DFT results

V_O containing one H in amorphous In_2Ga_1Zn_1O_x (site-averaged, EF at the CBM, relative to ½O2 and ½H2) was studied in HSE06 (relaxed in HSE06) (remark: a learned potential made the glass; not checked against measurements), where its E_f (q = +1) equals 3.11 eV. Within DLPNO-CCSD(T)/CBS//B3LYP-D4 plus ωB97M-V/SMD solvation, Si–Ge bond cleavage in SiH2(GeH3)-GeH3 (a cluster model of SiGe) by HF in aqueous solution (explicit solvation by 3 further H2O, 1 mol dm⁻³ etchant, associative mechanism as an alternative to the lowest route found) (remark: this method missed its lab check; ωB97M-V's barriers for Ge and SiGe are far above those from measured etch rates) is found to have a ΔG‡(25 °C, largest rise from reactants or any earlier minimum) of 111.6 kJ/mol. the reaction MoO(CH3)Cl2* + H* → MoOCl2* + CH4* on the Mo(110) surface was studied in harmonic transition-state theory on optB88-vdW//rev-vdW-DF2 (remark: the same calculation in rev-vdW-DF2 missed its lab check on barriers; a bond is so stretched that an adsorbate may be little more than its pieces; a lower path, on which other bonds change too, may exist; the barrier may be far too high, as the path may not begin at the reactant's lowest pose; further bonds break past the saddle), where its log10(kf/s⁻¹) at 200 °C, per site at unit coverages equals -4.0, its log10(kf/s⁻¹) at 300 °C, per site at unit coverages equals -1.0 and its log10(kf/s⁻¹) at 400 °C, per site at unit coverages equals 1.1. Within r²SCAN, an In atom (bonded to 5 O; 3.02 Å from the defect) at interstitial H (charge -1; as H on metal; nearest metals Ga at 1.7 Å, In at 2.1 Å, In at 2.4 Å, Zn at 2.8 Å and In at 3.0 Å) in amorphous mixed oxide of indium, gallium and zinc in the atomic proportions 1:2:1 (remark: not checked against measurements; a learned potential made the glass; usually not the lowest form at this charge; includes a lasting rearrangement of the glass; without the cell's charged background, about 0.2 eV higher per unit of positive charge; with the core hole its sign may differ) is found to have an initial-state ΔBE(In 1s) vs. the In mean in the defect-free film of 0.21 eV and an initial-state In 1s core-level binding energy shift relative to the same atom in the defect-free structure of -0.08 eV.